HISS run on PNO [P32], C substituting for N, 11.1% C finished: calculated widest gap near the Fermi level = 3.663 eV, calculated gap between filled and empty levels = 3.101 eV, net spin moment of the cell = 1 μB, largest spin moment on one atom = 0.434 μB
AM05 run on Pt5MoV4 [P4/mmm] finished: density of states within about 0.2 eV of the Fermi level = 0.745 states/eV per atom
SevenNet-0 (machine-learned potential) run on BiCuO2 [Immm], oxygen-site hydrogen, sublattice concentration 1/16 finished: substitution energy = 2.75 eV
PBEsol run on CrMoTa4 [P4/mmm] finished: bulk modulus = 226 GPa